Computed values

Compound	Space group	System	Method	Remark	Onsite force constant Φ_ii of the zinc atom along any direction [eV/Å²]
zinc-blende GaAs	F-43m	interstitial Zn, charge +1, 1 unpaired electron	GGA-PBEsol	from a small supercell, whose images affect the defect strongly	4.6